{"formula": "PtPb2", "sg": "I4/mcm", "xc": "r2SCAN", "reflectivity at 450 nm [%]": 59, "reflectivity at 550 nm [%]": 63, "reflectivity at 633 nm [%]": 66, "reflectivity at 650 nm [%]": 67}
{"formula": "LaRh2Al5", "sg": "Immm", "xc": "r2SCAN", "reflectivity at 450 nm [%]": 48, "reflectivity at 550 nm [%]": 54, "reflectivity at 633 nm [%]": 54, "reflectivity at 650 nm [%]": 55}